Computed values

DFT (PBEsol) gives Nb5Sc (space group Cmmm) (remark: without LO-TO splitting) a top optical phonon of 229 cm-1.
r2SCAN+D3(BJ) gives In2Bi2Se5 (space group P-3m1) (-4.5% biaxial strain in the (0001) plane) a strain normal to the (0001) plane of 5.474 %.
N12 gives cubic cesium hafnium bromide a volume of 37.9 Å³/atom.
PET-OMat-S (machine-learned potential) predicts that NbAuLi (space group Cmme) (at 9 GPa) (remark: without LO-TO splitting) has a top optical phonon of 480 cm-1.
vdW-DF3-opt2 gives CaN2Cl2 (space group C2/m) ((001)-plane biaxial strain: +2.4%) a lowest optical phonon at the zone centre (negative if imaginary) of 36.34 cm⁻¹.
HSEsol gives platinum diphosphide (PtP2) (space group C2/c) a calculated band gap of 0.57 eV.
MGGAC gives SrAsH (space group P2_1/m) a hole mass (harmonic mean over directions) of 0.352 m_e.
r2SCAN meta-GGA predicts that CdHgZn5S7 (space group R3m) has a lowest optical phonon at the zone centre (negative if imaginary) of 22.06 cm⁻¹.
PET-OMAD-S (machine-learned potential) predicts that AlGa3PAs3 (space group Pmm2) ((001)-plane biaxial strain: +1.5%) has a volume of 22.4 Å³/atom.
DFT (PBEsol) predicts that Y2LuLaO6 (space group Pm) has a mean electron mass of 1.13 m_e.
DFT (PBEsol) gives HgMg3TeSe3 (space group R3m) an energy of formation of -0.87 eV/atom.
MACE-MPA-0 (machine-learned potential) predicts that Ru2VTa (space group P4/mmm) has an energy of formation of -0.27 eV/atom.